DFT results

formula & space group & case & functional & highest power factor normalised by the relaxation time at 300 K [×10¹⁰ W/(m K² s)] & highest power factor normalised by the relaxation time at 600 K [×10¹⁰ W/(m K² s)] & highest power factor normalised by the relaxation time at 900 K [×10¹⁰ W/(m K² s)] \\
\hline
ZnCN2 & I-42d & holes & r2SCAN + spin-orbit coupling & 21 & 43 & 56 \\
heterogenite (CoO$_2$H) & R$\bar{3}$m, No. 166 & hole-type charge carriers & r2SCAN+U + spin-orbit coupling & 24 & 45 & 62 \\